Simulation summary

Calculations on LiPt [R-3m] with r²SCAN yield a density of 12.33 g/cm³, an energy above competing phases of -68 meV/atom, a cohesive energy of 4.27 eV/atom and a states at Fermi level of 0.28 per eV per atom.
With r²SCAN, we obtain for antiperovskite Sc3InN [Pm-3m] a density of 4.95 g/cm³, a cohesive energy of 5.13 eV/atom and a states at Fermi level of 0.474 per eV per atom.
With r²SCAN+rVV10, we obtain for Na2MgSnSe4 [I-42m] a density of 4.28 g/cm³, an energy above competing phases of 43 meV/atom and a cohesive energy of 3.34 eV/atom.
Calculations on Y3SbO7 [Cmcm] with r²SCAN yield a density of 5.71 g/cm³, an energy above competing phases of -53 meV/atom and a cohesive energy of 6.39 eV/atom.
Calculations on LiZn2PSe [R3m] with r²SCAN+rVV10 yield a density of 4.51 g/cm³, an energy above competing phases of 21 meV/atom and a cohesive energy of 2.95 eV/atom.
Calculations on zinc-blende scandium phosphide with r²SCAN yield a density of 2.43 g/cm³ and a cohesive energy of 4.86 eV/atom. Experiment gives ScP (Fm-3m) a cohesive energy of 1062 kJ/mol (heats of formation). Experiment gives ScP (NaCl type, Fm-3m) a density of 3.365 g/cm³ (powder, x-ray density).
Calculations on LiNb6O12 [P-1] with r²SCAN yield a density of 5.84 g/cm³, an energy above competing phases of 68 meV/atom, a cohesive energy of 6.59 eV/atom and a states at Fermi level of 0.23 per eV per atom.
With r²SCAN+rVV10, we obtain for titanium disulfide [P63/mmc] a density of 3.25 g/cm³, a cohesive energy of 5.04 eV/atom and a states at Fermi level of 0.131 per eV per atom. Experiment gives TiS2 (CdI2 type, P-3m1) a cohesive energy of 326.2 kcal/mol, or 4.715 eV per atom. Experiment gives TiS2 (P-3m1) a density of 3.22 g/cm³ (approximate).
Calculations on InGa3S5 [P1] with r²SCAN+rVV10 yield a density of 3.83 g/cm³, an energy above competing phases of 25 meV/atom and a cohesive energy of 3.78 eV/atom.
Calculations on cobalt monophosphide [Pbca] with r²SCAN yield a density of 6.29 g/cm³, an energy above competing phases of 82 meV/atom, a cohesive energy of 4.48 eV/atom and a states at Fermi level of 0.36 per eV per atom. Measurements on CoP (MnP type, Pnma) find a density of 6.24 g/cm³.
With r²SCAN, we obtain for Mg3Ga8Al2Sn3P16 [Pmn21] a density of 3.63 g/cm³, an energy above competing phases of 27 meV/atom and a cohesive energy of 3.58 eV/atom.
Calculations on Hf17TiO19N11 [Cm] with r²SCAN yield a density of 8.88 g/cm³, an energy above competing phases of 31 meV/atom and a cohesive energy of 7.59 eV/atom.